Computed values

LaHfCo in P4/nmm, No. 129 by r2SCAN => Co 3d PDOS per atom integrated over occupied states 7.9, centre of gravity of the occupied Co 3d states with respect to the Fermi energy -1.72 eV
CsPuSnSe3 in P21/m, No. 11 by r2SCAN+rVV10 => Cs 5p PDOS per atom integrated over occupied states 6.0, centre of gravity of the occupied Cs 5p states with respect to the top of the valence band -9.27 eV, Pu 6d PDOS per atom integrated over occupied states 2.0, Pu 5f PDOS per atom integrated over occupied states 5.3, centre of gravity of the occupied Pu 5f states with respect to the top of the valence band -0.82 eV, Sn 5s PDOS per atom integrated over occupied states 1.6
BaMnGe2Cl8 in P-1, No. 2 by r2SCAN+U+rVV10 => Ba 5p PDOS per atom integrated over occupied states 6.0, centre of gravity of the occupied Ba 5p states with respect to the top of the valence band -12.11 eV, Mn 3d PDOS per atom integrated over occupied states 5.2, centre of gravity of the occupied Mn 3d states with respect to the top of the valence band -3.03 eV, Ge 4s PDOS per atom integrated over occupied states 1.9, centre of gravity of the occupied Ge 4s states with respect to the top of the valence band -5.65 eV
Y2GaP in Cmcm, No. 63 by r2SCAN => Y 4d PDOS per atom integrated over occupied states 1.9, Ga 4s PDOS per atom integrated over occupied states 1.1, centre of gravity of the occupied Ga 4s states with respect to the Fermi energy -6.28 eV, Ga 4p PDOS per atom integrated over occupied states 2.4, centre of gravity of the occupied Ga 4p states with respect to the Fermi energy -1.89 eV, P 3p PDOS per atom integrated over occupied states 4.0
Pd3B in Pnma by r2SCAN => Pd 4d PDOS per atom integrated over occupied states 9.2, centre of gravity of the occupied Pd 4d states with respect to the Fermi energy -3.15 eV, B 2p PDOS per atom integrated over occupied states 2.3, centre of gravity of the occupied B 2p states with respect to the Fermi energy -4.80 eV
K2Hg2Br5 in C2/m, No. 12 by r2SCAN+rVV10 => K 3p PDOS per atom integrated over occupied states 6.0, centre of gravity of the occupied K 3p states with respect to the Fermi energy -14.12 eV, Hg 5d PDOS per atom integrated over occupied states 10, centre of gravity of the occupied Hg 5d states with respect to the Fermi energy -7.03 eV, Br 4p PDOS per atom integrated over occupied states 5.6, centre of gravity of the occupied Br 4p states with respect to the Fermi energy -3.29 eV
Sc6NiP2 in P-62m, No. 189 by r2SCAN => Sc 3d PDOS per atom integrated over occupied states 1.9, centre of gravity of the occupied Sc 3d states with respect to the Fermi energy -1.79 eV, Ni 3d PDOS per atom integrated over occupied states 8.8, centre of gravity of the occupied Ni 3d states with respect to the Fermi energy -2.38 eV, P 3p PDOS per atom integrated over occupied states 4.1, centre of gravity of the occupied P 3p states with respect to the Fermi energy -3.73 eV
Sc3HfZr4N8 in R-3m, No. 166 by r2SCAN => N 2p PDOS per atom integrated over occupied states 4.2, centre of gravity of the occupied N 2p states with respect to the Fermi energy -4.93 eV
Hf3Mn2Ru in Cmmm, No. 65 by r2SCAN => Hf 5d PDOS per atom integrated over occupied states 3.1, centre of gravity of the occupied Hf 5d states with respect to the Fermi energy -2.34 eV, Mn 3d PDOS per atom integrated over occupied states 5.9, centre of gravity of the occupied Mn 3d states with respect to the Fermi energy -1.79 eV, Ru 4d PDOS per atom integrated over occupied states 7.4, centre of gravity of the occupied Ru 4d states with respect to the Fermi energy -2.69 eV
Ca6As2N in P21/c, No. 14 by r2SCAN+rVV10 => As 4s PDOS per atom integrated over occupied states 1.8, centre of gravity of the occupied As 4s states with respect to the Fermi energy -10.95 eV, As 4p PDOS per atom integrated over occupied states 4.9, centre of gravity of the occupied As 4p states with respect to the Fermi energy -2.91 eV, N 2p PDOS per atom integrated over occupied states 4.9, centre of gravity of the occupied N 2p states with respect to the Fermi energy -2.81 eV
Cs3Au3Bi2 in R-3m, No. 166 by r2SCAN+rVV10 => Bi 6p PDOS per atom integrated over occupied states 4.1, centre of gravity of the occupied Bi 6p states with respect to the top of the valence band -1.59 eV
Pu3Au4Al2 in C2/m, No. 12 by r2SCAN => Pu 6d PDOS per atom integrated over occupied states 2.4, centre of gravity of the occupied Pu 6d states with respect to the Fermi energy -3.06 eV, Pu 5f PDOS per atom integrated over occupied states 5.4, centre of gravity of the occupied Pu 5f states with respect to the Fermi energy -1.02 eV, Au 5d PDOS per atom integrated over occupied states 9.5, centre of gravity of the occupied Au 5d states with respect to the Fermi energy -5.24 eV
HfZrCo2Sb2 in Pm by r2SCAN => Hf 5d PDOS per atom integrated over occupied states 3.1, centre of gravity of the occupied Hf 5d states with respect to the top of the valence band -2.06 eV, Zr 4d PDOS per atom integrated over occupied states 3.2, centre of gravity of the occupied Zr 4d states with respect to the top of the valence band -1.90 eV, Co 3d PDOS per atom integrated over occupied states 8.1, centre of gravity of the occupied Co 3d states with respect to the top of the valence band -1.14 eV
C22H24Eu2O16 in P-1 by r2SCAN+rVV10 => Eu 5d PDOS per atom integrated over occupied states 1.1, centre of gravity of the occupied Eu 5d states with respect to the top of the valence band -3.86 eV, Eu 4f PDOS per atom integrated over occupied states 6.2, centre of gravity of the occupied Eu 4f states with respect to the top of the valence band -1.01 eV, H 1s PDOS per atom integrated over occupied states 0.6, centre of gravity of the occupied H 1s states with respect to the top of the valence band -5.25 eV
ScCu4Sn in F-43m, No. 216 by r2SCAN => Sc 3d PDOS per atom integrated over occupied states 2.0, centre of gravity of the occupied Sc 3d states with respect to the Fermi energy -2.97 eV, Cu 3d PDOS per atom integrated over occupied states 9.7, centre of gravity of the occupied Cu 3d states with respect to the Fermi energy -3.86 eV, Sn 5s PDOS per atom integrated over occupied states 1.4, centre of gravity of the occupied Sn 5s states with respect to the Fermi energy -8.68 eV
Rb4Ag2BiAs in Amm2, No. 38 by r2SCAN+rVV10 => Rb 4p PDOS per atom integrated over occupied states 6.0, centre of gravity of the occupied Rb 4p states with respect to the top of the valence band -11.99 eV, Ag 4d PDOS per atom integrated over occupied states 9.9, centre of gravity of the occupied Ag 4d states with respect to the top of the valence band -3.87 eV, Bi 6s PDOS per atom integrated over occupied states 1.8, centre of gravity of the occupied Bi 6s states with respect to the top of the valence band -9.65 eV
Sn6SbAs2Te3 in C2/m, No. 12 by r2SCAN+rVV10 => Sn 5s PDOS per atom integrated over occupied states 1.7, centre of gravity of the occupied Sn 5s states with respect to the Fermi energy -6.51 eV, Sn 5p PDOS per atom integrated over occupied states 2.1, Sb 5s PDOS per atom integrated over occupied states 1.6, centre of gravity of the occupied Sb 5s states with respect to the Fermi energy -9.31 eV, Sb 5p PDOS per atom integrated over occupied states 3.4
Rb2Sc(IO3)6 in R-3, No. 148 by r2SCAN => O 2p PDOS per atom integrated over occupied states 4.9, centre of gravity of the occupied O 2p states with respect to the Fermi energy -2.07 eV
NaFe(TeO3)2 in Pbca, No. 61 by r2SCAN+U => Fe 3d PDOS per atom integrated over occupied states 5.6, centre of gravity of the occupied Fe 3d states with respect to the top of the valence band -5.86 eV, Te 5s PDOS per atom integrated over occupied states 1.3, centre of gravity of the occupied Te 5s states with respect to the top of the valence band -8.07 eV, Te 5p PDOS per atom integrated over occupied states 1.9, centre of gravity of the occupied Te 5p states with respect to the top of the valence band -4.21 eV
BiFe2CmO6 in Pmc21, No. 26 by r2SCAN+U => Cm 6d electron count per atom (filled states) 1.2, center of gravity of occupied Cm 6d states relative to the valence band edge Ev -3.30 eV, Cm 5f electron count per atom (filled states) 7.1, center of gravity of occupied Cm 5f states relative to the valence band edge Ev -0.84 eV, O 2p PDOS per atom integrated over occupied states 5.0, centre of gravity of the occupied O 2p states with respect to the top of the valence band -2.77 eV
Sc4SbTe3 in Cmmm, No. 65 by r2SCAN+rVV10 => Sc 3d PDOS per atom integrated over occupied states 2.0, centre of gravity of the occupied Sc 3d states with respect to the Fermi energy -2.82 eV, Sb 5s PDOS per atom integrated over occupied states 1.6, centre of gravity of the occupied Sb 5s states with respect to the Fermi energy -10.29 eV, Sb 5p PDOS per atom integrated over occupied states 4.0, centre of gravity of the occupied Sb 5p states with respect to the Fermi energy -3.32 eV
Zr2Rh4Ir2B in I4/mmm, No. 139 by r2SCAN => Zr 4d PDOS per atom integrated over occupied states 2.8, centre of gravity of the occupied Zr 4d states with respect to the Fermi energy -3.16 eV, Rh 4d PDOS per atom integrated over occupied states 8.2, centre of gravity of the occupied Rh 4d states with respect to the Fermi energy -3.05 eV, Ir 5d PDOS per atom integrated over occupied states 7.9, centre of gravity of the occupied Ir 5d states with respect to the Fermi energy -3.27 eV
LaYB12 in P4/mmm, No. 123 by r2SCAN => La 5d PDOS per atom integrated over occupied states 1.6, centre of gravity of the occupied La 5d states with respect to the Fermi energy -4.97 eV, La 4f PDOS per atom integrated over occupied states 0.3, centre of gravity of the occupied La 4f states with respect to the Fermi energy -2.67 eV, Y 4d PDOS per atom integrated over occupied states 1.6, centre of gravity of the occupied Y 4d states with respect to the Fermi energy -4.47 eV
Ag2WO2F4 in Pbcn, No. 60 by r2SCAN => F 2p PDOS per atom integrated over occupied states 5.6, centre of gravity of the occupied F 2p states with respect to the top of the valence band -4.54 eV